Task: estimate the LAK on r²SCAN geometries result for an O atom (bonded to 3 In and 1 Zn; 2.85 Å from the defect) at an O vacancy (charge 0; the missing O was bonded to 2 In and 2 Zn; nearest metals In at 2.1 Å, In at 2.1 Å, Zn at 2.5 Å, Zn at 2.6 Å and Ga at 3.7 Å) in amorphous InGaZnO4 of low density (5.24 g/cm³) (remark: such values missed their lab check; a learned potential made the glass; includes a lasting rearrangement of the glass).
Answer: ¹⁷O quadrupolar coupling constant C_Q -1.99 MHz